compound & system & method & remark & result \\
\hline
5-layer stack of WSe2 in AbA BcB CaC AbA BaB stacking & stacking listed bottom to top, anions in uppercase & optB86b-vdW & not checked against measurements & valence band edge referenced to the upper vacuum level -5.087 eV; conduction band edge with respect to the vacuum level above the slab -4.032 eV \\
an antiparallel bilayer of GaSe-type AlS on H-MoTe2 in AbA CbbC stacking & sites lettered from the bottom, anions in capitals, strained to a common lattice & rev-vdW-DF2 with spin-orbit coupling & not checked against measurements & valence band maximum at the K point with respect to the top-surface vacuum level -4.903 eV; layer-resolved VBM weight (layer 1, numbered bottom to top) 100 %; layer-resolved VBM weight (layer 2, numbered bottom to top) 0.00 %; E$_{CBM}$(M) − E$_{vac}$ (top side) -4.331 eV; fraction of the CBM state localized on layer 1 from the bottom 4 %; fraction of the CBM state localized on layer 2 from the bottom 96 % \\
monolayer H-WTe2 on a polar monolayer of α-In2Se3 & 2×2 on √3×√3 cells, rotated by 30°, the polar layer strained to fit, the polar layer's dipole towards H-WTe2, which lies on its fourfold side & optB86b-vdW & not checked against measurements & valence band edge referenced to the upper vacuum level -4.865 eV; conduction band edge with respect to the vacuum level above the slab -4.278 eV \\
AbC AcB-stacked antiparallel bilayer SnS$_2$ & stacking listed bottom to top, anions in uppercase & LDA & not checked against measurements & valence band edge referenced to the upper vacuum level -6.807 eV; conduction band edge with respect to the vacuum level above the slab -5.503 eV \\
antiparallel bilayer of GaSe in AbbA BaaB stacking & stacking listed bottom to top, anions in uppercase & optB86b-vdW & not checked against measurements & valence band edge referenced to the upper vacuum level -5.654 eV; conduction band edge with respect to the vacuum level above the slab -4.179 eV \\
a 4-layer stack of MoSe2 in AbA BaB AbA BaB stacking & sites lettered from the bottom, anions in capitals & LDA & not checked against measurements & valence band edge referenced to the upper vacuum level -5.208 eV; conduction band edge with respect to the vacuum level above the slab -4.371 eV \\
3L MoS$_2$ (AbA/BcB/CbC) & stacking listed bottom to top, anions in uppercase & optB86b-vdW & not checked against measurements & valence band edge referenced to the upper vacuum level -5.587 eV; conduction band edge with respect to the vacuum level above the slab -4.486 eV \\
3-layer WS$_2$ slab in the AbA-CaC-AcA stacking configuration & stacking listed bottom to top, anions in uppercase & HSE06 on r2SCAN+rVV10 geometries & not checked against measurements & E$_{VBM}$(Γ) − E$_{vac}$ (top side) -5.599 eV; layer-resolved VBM weight (layer 1, numbered bottom to top) 26 %; layer-resolved VBM weight (layer 2, numbered bottom to top) 56 %; layer-resolved VBM weight (layer 3, numbered bottom to top) 18 %; vacuum-aligned CBM at K (top-side vacuum reference) -3.807 eV; fraction of the CBM state localized on layer 1 from the bottom 0.00 % \\
AbC AcB-stacked antiparallel bilayer HfS$_2$ & +4% in-plane biaxial strain, sites labeled bottom to top, uppercase for anions and lowercase for cations & r2SCAN+rVV10 & not checked against measurements & valence band edge vs. the vacuum level above the top surface (at 0.29 of the way along Γ→K) -6.807 eV; layer-resolved VBM weight (layer 1, numbered bottom to top) 49 %; layer-resolved VBM weight (layer 2, numbered bottom to top) 51 %; E$_{CBM}$(M) − E$_{vac}$ (top side) -4.959 eV; fraction of the CBM state localized on layer 1 from the bottom 55 %; fraction of the CBM state localized on layer 2 from the bottom 45 % \\
polar Ab Bc configuration of parallel bilayer BN & -4% in-plane biaxial strain, sites labeled bottom to top, uppercase for anions and lowercase for cations & r2SCAN+rVV10 & not checked against measurements & valence band maximum at the K point with respect to the top-surface vacuum level -5.801 eV; layer-resolved VBM weight (layer 1, numbered bottom to top) 100 %; layer-resolved VBM weight (layer 2, numbered bottom to top) 0.00 % \\
α-In$_2$Se$_3$ homobilayer in the AbBcA BaCcB configuration with both tetrahedrally coordinated sides at the outer surfaces & P$_⊥$ = 4 GPa, sites bottom → top, anions uppercase & rev-vdW-DF2 with spin-orbit coupling & not checked against measurements; a layer's own planes slip at some shifts, so it may keep its form only by symmetry & valence band edge vs. the vacuum level above the top surface (at 0.42 of the way along Γ→K) -4.889 eV; layer-resolved VBM weight (layer 1, numbered bottom to top) 51 %; layer-resolved VBM weight (layer 2, numbered bottom to top) 49 %; E$_{CBM}$(Γ) − E$_{vac}$ (top side) -4.723 eV; fraction of the CBM state localized on layer 1 from the bottom 49 %; fraction of the CBM state localized on layer 2 from the bottom 51 % \\
bilayer of α-In2Se3-type Ga2Se3 (fourfold side down) in AbBcA BaAcB stacking & stacking listed bottom to top, anions in uppercase & LDA & not checked against measurements; rough, as the gap is nearly or fully closed & valence band edge referenced to the upper vacuum level -6.171 eV; conduction band edge with respect to the vacuum level above the slab -6.104 eV \\
untwisted (0°) InSe bilayer with AbbA BccB interlayer registry & P$_⊥$ = 8 GPa, sites bottom → top, anions uppercase & r2SCAN+rVV10 & not checked against measurements & valence band edge vs. the vacuum level above the top surface (at 0.19 of the way along Γ→K) -5.574 eV; layer-resolved VBM weight (layer 1, numbered bottom to top) 52 %; layer-resolved VBM weight (layer 2, numbered bottom to top) 48 %; E$_{CBM}$(Γ) − E$_{vac}$ (top side) -4.365 eV; fraction of the CBM state localized on layer 1 from the bottom 43 %; fraction of the CBM state localized on layer 2 from the bottom 57 % \\
4-layer stack of H-MoTe2 in AbA BcB CaC AcA stacking & stacking listed bottom to top, anions in uppercase & LDA & not checked against measurements & valence band edge referenced to the upper vacuum level -5.004 eV; conduction band edge with respect to the vacuum level above the slab -4.260 eV \\
single-layer GeSe with the SnS-type structure & -2% uniaxial zigzag strain, no in-plane Poisson relaxation, optimization started from the polar phase & PBEsol with spin-orbit coupling & not checked against measurements & valence band maximum relative to the vacuum above (at 0.80 of the way from Γ to X) -4.066 eV; conduction band minimum at 0.81 of the way along Γ–Y relative to the top vacuum level -3.524 eV \\
AbA-CaC-stacked bilayer of Janus H-MoSTe (Te-Mo-S, bottom to top) on WSe$_2$ & stacking sequence read from the bottom up, capital letters denote anions, lattice-matched by strain & rev-vdW-DF2 & not checked against measurements & valence band edge referenced to the upper vacuum level -6.157 eV; conduction band edge with respect to the vacuum level above the slab -5.171 eV \\
4-layer stack of GaS in AbbA BccB AbbA BccB stacking & stacking listed bottom to top, anions in uppercase & optB86b-vdW & not checked against measurements & valence band edge referenced to the upper vacuum level -5.893 eV; conduction band edge with respect to the vacuum level above the slab -4.099 eV \\
vertical heterostructure of MoSe$_2$, WSe$_2$ and MoSe$_2$ monolayers stacked AbA CaC AbA from the bottom up & stacking sequence read from the bottom up, capital letters denote anions, lattice-matched by strain & rev-vdW-DF2 with spin-orbit coupling & not checked against measurements & E$_{VBM}$(Γ) − E$_{vac}$ (top side) -5.195 eV; layer-resolved VBM weight (layer 1, numbered bottom to top) 18 %; layer-resolved VBM weight (layer 2, numbered bottom to top) 64 %; layer-resolved VBM weight (layer 3, numbered bottom to top) 18 %; conduction band minimum at 0.56 of the way along Γ–K relative to the top vacuum level -4.220 eV; fraction of the CBM state localized on layer 1 from the bottom 28 % \\
bilayer of MoSSe (S-Mo-Se from the bottom) in AbA BaB stacking & stacking listed bottom to top, anions in uppercase & LDA & not checked against measurements & valence band edge referenced to the upper vacuum level -4.751 eV; conduction band edge with respect to the vacuum level above the slab -3.861 eV \\
bilayer of WSSe (S-W-Se from the bottom) on MoSSe (S-Mo-Se from the bottom) in AbA CaC stacking & stacking sequence read from the bottom up, capital letters denote anions, lattice-matched by strain & HSE06 on r2SCAN+rVV10 geometries & not checked against measurements & E$_{VBM}$(Γ) − E$_{vac}$ (top side) -4.806 eV; layer-resolved VBM weight (layer 1, numbered bottom to top) 79 %; layer-resolved VBM weight (layer 2, numbered bottom to top) 21 %; vacuum-aligned CBM at K (top-side vacuum reference) -3.257 eV; fraction of the CBM state localized on layer 1 from the bottom 0.00 %; fraction of the CBM state localized on layer 2 from the bottom 100 % \\
3-layer stack of MoSi2N4 in AbBcBbA BcCaCcB AbBcBbA stacking & stacking listed bottom to top, anions in uppercase & r2SCAN+rVV10 & not checked against measurements & E$_{VBM}$(Γ) − E$_{vac}$ (top side) -5.446 eV; layer-resolved VBM weight (layer 1, numbered bottom to top) 42 %; layer-resolved VBM weight (layer 2, numbered bottom to top) 16 %; layer-resolved VBM weight (layer 3, numbered bottom to top) 42 %; vacuum-aligned CBM at K (top-side vacuum reference) -3.692 eV; fraction of the CBM state localized on layer 1 from the bottom 0.00 % \\
AbbA BaC structure of the antiparallel (AP) bilayer with HfS$_2$ above GaS & stacking sequence read from the bottom up, capital letters denote anions, lattice-matched by strain & rev-vdW-DF2 & not checked against measurements & valence band edge referenced to the upper vacuum level -6.325 eV; conduction band edge with respect to the vacuum level above the slab -5.357 eV \\
2D SnS (monolayer, SnS prototype) & under +2% biaxial strain, relaxed from a polar initial structure & r2SCAN & not checked against measurements & valence band edge referenced to the upper vacuum level -5.110 eV; conduction band edge with respect to the vacuum level above the slab -3.059 eV \\
single-layer SnSe with the SnS-type structure & +2% strain in the AC direction, ZZ lattice constant fixed, relaxed from a polar geometry & PBEsol & not checked against measurements & valence band edge referenced to the upper vacuum level -4.265 eV; conduction band edge with respect to the vacuum level above the slab -3.576 eV \\
single-layer GeS with the SnS-type structure & +4% uniaxial zigzag strain, no in-plane Poisson relaxation, optimization started from the polar phase & LDA & not checked against measurements & valence band edge referenced to the upper vacuum level -5.061 eV; conduction band edge with respect to the vacuum level above the slab -3.666 eV \\
an antiparallel bilayer of HfSe2 on ZrSe2 in AbC BaC stacking & sites lettered from the bottom, anions in capitals, strained to a common lattice & rev-vdW-DF2 & not checked against measurements & valence band edge referenced to the upper vacuum level -5.695 eV; conduction band edge with respect to the vacuum level above the slab -5.407 eV \\
monolayer of PtSe$_2$ stacked on an identically oriented ZrS$_2$ monolayer in the AbC BcA arrangement & stacking sequence read from the bottom up, capital letters denote anions, lattice-matched by strain & r2SCAN+rVV10 & not checked against measurements & valence band edge vs. the vacuum level above the top surface (at 0.10 of the way along Γ→K) -5.947 eV; layer-resolved VBM weight (layer 1, numbered bottom to top) 0.00 %; layer-resolved VBM weight (layer 2, numbered bottom to top) 100 %; E$_{CBM}$(M) − E$_{vac}$ (top side) -5.223 eV; fraction of the CBM state localized on layer 1 from the bottom 99 %; fraction of the CBM state localized on layer 2 from the bottom 1 % \\
a stack of MoS2, MoS2 and WS2 (bottom to top) in AbA BcB AbA stacking & sites lettered from the bottom, anions in capitals, strained to a common lattice & rev-vdW-DF2 & not checked against measurements & valence band edge referenced to the upper vacuum level -5.488 eV; conduction band edge with respect to the vacuum level above the slab -4.399 eV \\
an antiparallel bilayer of CdI2-type ZnCl2 on H-MoTe2 in AbA CbA stacking & sites lettered from the bottom, anions in capitals, strained to a common lattice & rev-vdW-DF2 & not checked against measurements & valence band edge referenced to the upper vacuum level -4.965 eV; conduction band edge with respect to the vacuum level above the slab -3.847 eV \\
single-layer NbOBr$_2$ with the NbOI$_2$-type structure & under +4% biaxial strain, relaxed from a polar initial structure & r2SCAN & not checked against measurements & valence band edge referenced to the upper vacuum level -5.827 eV; conduction band edge with respect to the vacuum level above the slab -4.491 eV \\
1L CuInP$_2$S$_6$ (CuInP$_2$S$_6$ structure type) & relaxed from a polar start, dipole pointing up & r2SCAN+rVV10 & not checked against measurements; another form is lower than the polar one & E$_{VBM}$(Γ) − E$_{vac}$ (top side) -6.000 eV; E$_{CBM}$(Γ) − E$_{vac}$ (top side) -3.917 eV \\
a stack of α-In2Se3-type In2S3 (fourfold side up), α-In2Se3-type In2S3 (fourfold side up) and α-In2Se3-type In2S3 (fourfold side down) (bottom to top) in AcBbA BaCcB CaAbC stacking & sites lettered from the bottom, anions in capitals & r2SCAN+rVV10 & not checked against measurements; rough, as the gap is nearly or fully closed & valence band maximum at 0.25 of the way from Γ to M relative to the upper vacuum level -6.073 eV; layer-resolved VBM weight (layer 1, numbered bottom to top) 100 %; layer-resolved VBM weight (layer 2, numbered bottom to top) 0.00 %; layer-resolved VBM weight (layer 3, numbered bottom to top) 0.00 %; E$_{CBM}$(Γ) − E$_{vac}$ (top side) -6.038 eV; fraction of the CBM state localized on layer 1 from the bottom 3 % \\